Computed values

- RhGaSe3, neutral Se vacancy defect (next to 1 Ga and 3 Rh) in a sheet, periodic cell with 20 atoms: HISS (remark: doubtful) electron affinity 4.30 eV
- Ni2AuIn2 (P4/mbm, no. 127), Zn substitutional on In, sublattice concentration 1/12: r²SCAN substitution energy 0.32 eV